formula  symmetry  case  functional  remark  result
GaAlN2  P3m1  -  PBE0@PBE  -  theoretical minimum direct energy gap 4.871 eV
ordered CaTe0.75Se0.25  Pm-3m  -  PET-MAD-S 1.6 (machine-learned potential)  -  average volume per atom 31.0 A^3/atom
Sn2Ge2C  Cm  (010) surface, 5.9 Å film  DFT-r2SCAN  doubtful: it includes the strain energy of another functional's geometry  γ_surf 0.44 J/m^2
ordered Cd0.6Zn0.4S0.6Se0.4  Cm  Bi_S defect (next to 1 Cd and 3 Zn), 1 in 9  DFT-PBE  doubtful: it includes the strain energy of another functional's geometry  substitution energy 3.28 eV
Hf2ZrTiO8  C2/m  neutral Ti-on-Hf antisite, 36-atom cell  DFT-PBE  -  mean outward displacement of first-shell atoms from the defect site -0.072 angstrom; largest atomic shift in the host crystal 0.189 angstrom
Ta2NbGe4Si2  -  (001) film, about 13 Å thick (on the ordered crystal's own axes)  DFT-PBEsol  -  E_vac − E_F 4.38 eV
SrAuAs  Cmcm  Sn_As defect, under +3% of biaxial strain in the (10-10) plane (on the ordered crystal's own axes), 1 in 8  DFT-PBE  -  substitution energy 0.67 eV
Pb3Se2Te (100)  Immm  4.5 Å film  LAK  -  theoretical minimum direct energy gap 1.448 eV
AlTaO4 (001)  C2/m  6.2 Å film  SevenNet-0 (machine-learned potential)  -  γ_surf 0.66 J/m^2
PbSiGe2  P-4m2  -  DFT-PBEsol  -  average volume per atom 25.8 A^3/atom
rock-salt ThN (001)  -  12.8 Å film  DFT (LDA)  -  theoretical band-gap energy 0.00 eV
ZrSiTe (100)  P4/nmm  7.4 Å film  DFT-PBEsol  -  mean nearest-neighbor separation 2.694 angstrom; separation of the film's two opposite outermost atomic planes 5.888 angstrom; minimum interatomic distance 2.468 angstrom